Simulation summary

Task: estimate the r²SCAN result for KTlMo2O8 [P-3m1].
Answer: distance between the nearest molybdenum and oxygen atoms 1.72 Å, distance between the nearest thallium and oxygen atoms 2.21 Å and distance between the nearest potassium and oxygen atoms 2.84 Å

Task: estimate the r²SCAN result for Ag2YSb2 [Cmcm].
Answer: distance between the nearest silver and antimony atoms 2.87 Å, Ag–Ag nearest-neighbor distance 2.88 Å, Sb–Sb nearest-neighbor distance 3.04 Å and distance between the nearest yttrium and antimony atoms 3.18 Å

Task: estimate the r²SCAN result for dicobalt trisulfide [R-3].
Answer: distance between the nearest cobalt and sulfur atoms 2.24 Å

Task: estimate the r²SCAN result for ZnPd12Cr3 [P4/mmm].
Answer: distance between the nearest chromium and palladium atoms 2.74 Å, Pd–Pd nearest-neighbor distance 2.74 Å and distance between the nearest palladium and zinc atoms 2.74 Å

Task: estimate the r²SCAN result for IrRhTiHf [F-43m].
Answer: distance between the nearest hafnium and iridium atoms 2.76 Å and distance between the nearest titanium and rhodium atoms 2.76 Å

Task: estimate the r²SCAN result for Pt3Co [Imm2].
Answer: distance between the nearest cobalt and platinum atoms 2.68 Å

Task: estimate the r2SCAN+rVV10 result for NbTeSe2 [P2/m].
Answer: distance between the nearest niobium and selenium atoms 2.59 Å and Te–Te nearest-neighbor distance 2.72 Å

Q: What does r²SCAN give for Ga4ZnNi2 [R-3m]?
A: The distance between the nearest nickel and gallium atoms is 2.39 Å and the distance between the nearest nickel and zinc atoms is 2.40 Å.

Q: What does r2SCAN+rVV10 give for Mn5Te8 [P-3m1]?
A: The distance between the nearest manganese and tellurium atoms is 2.73 Å.

Q: What does r²SCAN give for MoTa2Hf [Immm]?
A: The distance between the nearest tantalum and molybdenum atoms is 2.72 Å and the distance between the nearest hafnium and molybdenum atoms is 2.88 Å.

Q: What does r2SCAN+rVV10 give for Sn2AgRbBr6 [R3]?
A: The distance between the nearest tin and bromine atoms is 2.76 Å, the distance between the nearest silver and bromine atoms is 2.88 Å and the distance between the nearest rubidium and bromine atoms is 3.36 Å.

Q: What does r²SCAN give for Rh12BaB6 [R-3m]?
A: The distance between the nearest rhodium and boron atoms is 2.21 Å and the distance between the nearest barium and rhodium atoms is 3.36 Å.